DFT results

LAK on r²SCAN geometries gives an O atom (bonded to 2 Ga and 1 Zn; 3.94 Å from the defect) at an O vacancy (charge 0; the missing O was bonded to 1 In, 1 Ga and 2 Zn; nearest metals Zn at 1.6 Å, Zn at 1.7 Å, In at 2.2 Å, Ga at 2.4 Å and Zn at 2.8 Å) in In-Ga-Zn oxide (amorphous, 1:3:6 metal atomic ratio) (remark: such values missed their lab check; a learned potential made the glass) a ¹⁷O quadrupole coupling constant (C_Q) of 4.31 MHz.